compound & symmetry & system & theory & remark & result \\
\hline
In3P2As & Pmn21 & - & rVV10 & doubtful: it includes the strain energy of another functional's geometry & formation energy per atom -0.2 eV per atom \\
Pd11PtAl4 & Amm2 & - & PBEsol & - & reflectivity at 589 nm 62.89 %; index of refraction at 589 nm 3.399; k (589 nm) 4.158; index of refraction at 193 nm 1.500; k (193 nm) 1.511 \\
(100) AuSn surface & #62 & film thickness 4.3 Å & r2SCAN+rVV10 & - & electronic DOS in a window of about ±0.2 eV centered on the Fermi energy 0.514 states/eV per atom \\
PtSnNb2S8 & Pm & - & r²SCAN & doubtful: it includes the strain energy of another functional's geometry & formation energy per atom -0.8 eV per atom \\
Na$_2$Li$_2$V$_4$SeS$_7$ & #8 & - & r²SCAN & - & V/N 16 Å^3/atom \\
Zr$_2$PdNi$_3$Al$_2$ & #156 & Sn$_\text{Al}$ (next to 3 Ni and 3 Pd), site fraction 1/8 & PBEsol & - & energy of substitution 0.4 eV \\
HfTiNi$_2$Si$_8$ & #1 & neutral V$_\text{Ni}$ (5-fold site), pure-element reservoirs, 36-atom supercell & rMS-RPBEl & doubtful: it includes the strain energy of another functional's geometry & defect formation energy 1.3 eV \\
gamma′-Fe$_3$NiN & - & - & PBEsol+DMFT & - & maximum long-time d-shell magnetic moment in the paramagnetic phase 1.394 Bohr magnetons; largest unscreened (instantaneous) d-shell local moment 2.193 Bohr magnetons \\
KSrBr$_3$ & #63 & - & vdW-DF-C09 & doubtful: it includes the strain energy of another functional's geometry & formation energy per atom -2.4 eV per atom \\
V$_5$Ga$_3$ & #119 & neutral v$_\text{Ga}$ (next to 2 Ga and 10 V), 32-atom cell, V-rich growth conditions & PBEsol & - & defect formation energy 2.4 eV \\
Ge$_2$Si$_5$ & #12 & - & PBEsol & - & calculated widest band gap in the vicinity of the Fermi level 0.391 eV; calculated energy separation between the highest filled and lowest empty states 0.391 eV \\
Ga$_2$Al$_3$As$_5$ & #5 & neutral V$_\text{Al}$ (site 2 of 2), 40-atom host supercell & r²SCAN & - & mean radial shift ⟨Δr⟩ of the defect's first neighbours (negative if inward) -0.069 Å; maximum host-atom displacement 0.074 Å \\
Nb$_4$Mn$_4$Ni$_4$AlGa$_3$ & #215 & - & r²SCAN & - & V/N 13 Å^3/atom \\
TaNbSi & - & (110)-cut slab, ~9 Å thick ({112} of the parent tetragonal lattice), outermost Ta replaced by Hf & HSE06 & - & calculated band gap E$_g$ 0.0 eV \\
Hf2Ge & P-62m & - & r²SCAN & - & electronic DOS in a window of about ±0.4 eV centered on the Fermi energy 0.454 states/eV per atom \\
Ti2RhPtCuAgAl2 & I-4 & - & PET-OMat-S (machine-learned potential) & - & incompressibility 153 GPa \\
CsRbAg$_6$TeS$_3$ & #8 & - & HISS+SOC & - & calculated band gap E$_g$ 3.0 eV \\
YZrMo$_4$ & #216 & neutral Y$_\text{Zr}$, 24-atom host supercell & r²SCAN & - & electronic DOS in a window of about ±0.4 eV centered on the Fermi energy 0.911 states/eV per atom \\
(0001) Ba$_3$RuN$_3$ surface & #176 & film thickness 5.5 Å & PBEsol & - & workfunction 2.3 eV \\
VCdI$_4$ & #12 & nanosheet, 1-layer slab & LDA & - & magnetic moment 0.5 μB/atom \\
HfTi3Al2C2 & P3m1 & neutral C interstitial, 32-atom cell & r²SCAN & - & electronic DOS in a window of about ±0.4 eV centered on the Fermi energy 0.395 states/eV per atom \\
SnTeS$_4$ & - & Bi$_\text{Sn}$ in a sheet, site fraction 1/12 & HISS & - & EA 6.5 eV \\
W3Rh5 & Amm2 & neutral Rh-on-W antisite (site 3 of 3), 32-atom cell, Rh-rich & PBEsol & - & defect formation energy -0.5 eV \\
MnO2 & Fd-3m & (001) surface, 6.0 Å film & r²SCAN & not the ground state & surface energy σ 1.2 J/m^2 \\
NiTeS & - & neutral S vacancy in a sheet, 36-atom cell, from the pure elements & GAM & doubtful: it includes the strain energy of another functional's geometry & defect formation energy -1.0 eV \\
Ni2SnSb & P-6m2 & neutral Sn vacancy, 32-atom cell, from the pure elements & optB86b-vdW & doubtful: it includes the strain energy of another functional's geometry & defect formation energy 2.7 eV \\
MnRuCoGa & #216 & Sn$_\text{Ga}$, site fraction 1/8 & r²SCAN & doubtful & lattice parameter a 5.903 Å; avg. dopant–NN distance (8 neighbors) 2.630 Å; relative change in volume per atom 3.235 % \\
InGaTe$_5$ & #36 & - & HSE06+D3 & - & mass density 5.727 g/cm3; avg. NN distance r$_{NN}$ 2.714 Å; lattice parameter a 4.220 Å; unit cell dimension b 16.57 Å; lattice parameter c 13.64 Å; average bond length from Ga to its 4 closest atoms 2.665 Å \\
(10$\bar{1}$0) SrPt$_2$Ge surface & #194 & film thickness 11.3 Å & HSE06 & doubtful: it includes the strain energy of another functional's geometry & surface energy σ 1.3 J/m^2 \\
(100) GaB$_4$As$_5$ surface & #44 & film thickness 6.9 Å & WC & - & ionization energy 5.3 eV \\
Be$_4$Sn$_4$P$_4$Bi$_3$Sb & #1 & - & MACE-MPA-0 (machine-learned potential) & - & incompressibility 53 GPa \\
(100) Co$_3$Si surface & #139 & film thickness 3.5 Å & PET-OMat-S (machine-learned potential) & - & surface energy σ 2.3 J/m^2 \\